DFT results

formula  space group  theory  result
LiAg(NO3)2  C2/c  r2SCAN meta-GGA  electron occupation of the 4d subshell per silver atom 9.9; occupied Ag 4d band centre relative to the VBM -1.34 eV; electron occupation of the 2p subshell per nitrogen atom 1.8; occupied N 2p band centre relative to the VBM -8.83 eV; electron occupation of the 2p subshell per oxygen atom 4.5; occupied O 2p band centre relative to the VBM -4.31 eV
K$_4$PdAs$_2$S$_8$  #2  r2SCAN+rVV10  electron occupation of the 3p subshell per potassium atom 6.0; occupied K 3p band centre relative to the VBM -12.92 eV; electron occupation of the 4d subshell per palladium atom 8.9; occupied Pd 4d band centre relative to the VBM -2.12 eV; electron occupation of the 4s subshell per arsenic atom 1.4; occupied As 4s band centre relative to the VBM -12.76 eV
Cs$_2$NaGaF$_6$  #166  r2SCAN meta-GGA  electron occupation of the 5p subshell per cesium atom 5.9; occupied Cs 5p band centre relative to the VBM -4.13 eV; electron occupation of the 4s subshell per gallium atom 0.4; occupied Ga 4s band centre relative to the VBM -4.27 eV; electron occupation of the 4p subshell per gallium atom 0.6; occupied Ga 4p band centre relative to the VBM -2.52 eV
La2AsBr2  P-3m1  r2SCAN+rVV10  electron occupation of the 5d subshell per lanthanum atom 1.9; electron occupation of the 4f subshell per lanthanum atom 0.2; centre of gravity of the occupied La 4f states with respect to the Fermi energy -2.78 eV; electron occupation of the 4s subshell per arsenic atom 1.4; centre of gravity of the occupied As 4s states with respect to the Fermi energy -10.71 eV; electron occupation of the 4p subshell per arsenic atom 3.7
CsK4Pd3F12  Im-3  r2SCAN meta-GGA  electron occupation of the 5p subshell per cesium atom 5.9; centre of gravity of the occupied Cs 5p states with respect to the Fermi energy -7.23 eV; electron occupation of the 3p subshell per potassium atom 6.0; centre of gravity of the occupied K 3p states with respect to the Fermi energy -11.21 eV; electron occupation of the 4d subshell per palladium atom 8.2; centre of gravity of the occupied Pd 4d states with respect to the Fermi energy -1.57 eV
MnSb$_2$S$_4$  #62  r2SCAN meta-GGA  electron occupation of the 3d subshell per manganese atom 5.3; occupied Mn 3d band centre relative to the VBM -2.82 eV; electron occupation of the 5s subshell per antimony atom 1.8; occupied Sb 5s band centre relative to the VBM -8.72 eV; electron occupation of the 5p subshell per antimony atom 2.4; electron occupation of the 3p subshell per sulfur atom 4.7
CaLaGa$_2$  #123  r2SCAN meta-GGA  electron occupation of the 4p subshell per gallium atom 2.3; centre of gravity of the occupied Ga 4p states with respect to the Fermi energy -1.46 eV
ordered Sr$_{0.5}$Ca$_{0.5}$Pd$_5$  #47  r2SCAN meta-GGA  electron occupation of the 4d subshell per palladium atom 9.4; centre of gravity of the occupied Pd 4d states with respect to the Fermi energy -2.51 eV
Co$_2$Sn$_3$Se$_3$  #148  r2SCAN meta-GGA  electron occupation of the 3d subshell per cobalt atom 8.0; occupied Co 3d band centre relative to the VBM -1.56 eV; electron occupation of the 5s subshell per tin atom 1.6; occupied Sn 5s band centre relative to the VBM -7.05 eV; electron occupation of the 5p subshell per tin atom 2.3; electron occupation of the 4p subshell per selenium atom 4.4
Sr2YUO6  P21/c  r2SCAN+U  electron occupation of the 4d subshell per yttrium atom 1.2; occupied Y 4d band centre relative to the VBM -3.43 eV; electron occupation of the 6d subshell per uranium atom 1.7; occupied U 6d band centre relative to the VBM -3.91 eV; electron occupation of the 5f subshell per uranium atom 2.6; occupied U 5f band centre relative to the VBM -1.59 eV
Sc$_2$ZnIn$_3$  #69  r2SCAN meta-GGA  electron occupation of the 3d subshell per scandium atom 2.0; centre of gravity of the occupied Sc 3d states with respect to the Fermi energy -1.51 eV; electron occupation of the 3d subshell per zinc atom 10; centre of gravity of the occupied Zn 3d states with respect to the Fermi energy -7.69 eV; electron occupation of the 5s subshell per indium atom 1.1; centre of gravity of the occupied In 5s states with respect to the Fermi energy -6.37 eV
YTh$_2$B$_6$C$_3$  #191  r2SCAN meta-GGA  electron occupation of the 2p subshell per boron atom 2.3; centre of gravity of the occupied B 2p states with respect to the Fermi energy -4.71 eV; electron occupation of the 2p subshell per carbon atom 3.2; centre of gravity of the occupied C 2p states with respect to the Fermi energy -4.98 eV
NASICON CuTi$_2$(PO$_4$)$_3$  -  r2SCAN meta-GGA  electron occupation of the 3d subshell per copper atom 9.8; occupied Cu 3d band centre relative to the VBM -0.41 eV; electron occupation of the 3d subshell per titanium atom 1.9; occupied Ti 3d band centre relative to the VBM -6.38 eV; electron occupation of the 3p subshell per phosphorus atom 1.0; occupied P 3p band centre relative to the VBM -7.76 eV
Sr6Fe(CN2)2N3  P21212  r2SCAN meta-GGA  electron occupation of the 3d subshell per iron atom 6.5; occupied Fe 3d band centre relative to the VBM -2.05 eV; electron occupation of the 2p subshell per carbon atom 2.0; occupied C 2p band centre relative to the VBM -7.27 eV; electron occupation of the 2p subshell per nitrogen atom 4.4; occupied N 2p band centre relative to the VBM -3.56 eV
K$_3$La$_3$ZrS$_8$  #166  r2SCAN+rVV10  electron occupation of the 3p subshell per sulfur atom 4.9; occupied S 3p band centre relative to the VBM -1.21 eV
C4H7InO5  Cmcm  r2SCAN+rVV10  electron occupation of the 5s subshell per indium atom 0.5; occupied In 5s band centre relative to the VBM -6.12 eV; electron occupation of the 5p subshell per indium atom 0.8; occupied In 5p band centre relative to the VBM -4.74 eV; electron occupation of the 1s subshell per hydrogen atom 0.6; occupied H 1s band centre relative to the VBM -3.97 eV